## ordered Sn0.5Si0.5O2 (No. 166)
WC results
calculated bandgap energy: 2.57 eV

## PdRuSi (No. 189)
r2SCAN+rVV10 results
remark: doubtful: it includes the strain energy of another functional's geometry
formation enthalpy: -0.40 eV per atom

## ScInO3 (No. 161)
MACE-MPA-0 (machine-learned potential) results
Hill shear modulus: 71.38 GPa
Young's modulus E in the Hill approximation: 186.7 GPa
elastic stiffness coefficient c11: 274.4 GPa
elastic stiffness coefficient c12: 134.2 GPa
elastic stiffness coefficient c13: 103.9 GPa
elastic stiffness coefficient c33: 234.2 GPa

## CdBe4Se5 (No. 119)
SevenNet-0+D3(BJ) (machine-learned potential) results
lowest zone-center optical phonon frequency (negative if imaginary): 39.39 cm⁻¹

## PbZrO3 (P4mm), -0.75% biaxial strain in the (001) plane
PET-MAD-S 1.6 (machine-learned potential) results
remark: without LO-TO splitting
maximum zone-center phonon frequency (no LO-TO splitting): 558 cm⁻¹

## TaMo3Se8 (No. 44), +1% biaxial strain in the (010) plane, other dimensions held
GFN1-xTB (tight binding) results
N(E) within ~0.4 eV of EF: 0.312 states/eV per atom
energy relative to the unstrained structure: 2.036 meV per atom
mean in-plane normal stress in the tension-positive convention: 1.599 GPa

## SnS2, sheet
rev-vdW-DF2 results
lowest zone-center optical phonon frequency (negative if imaginary): 182.8 cm⁻¹

## IrCoNiAl (No. 216)
WC results
N(E) within ~0.2 eV of EF: 0.774 states/eV per atom
average Fermi velocity: 2.532 10⁵ m/s
spin polarization ratio near the Fermi energy: -59.36 %
maximum atom-resolved spin moment: 1.309 μ_B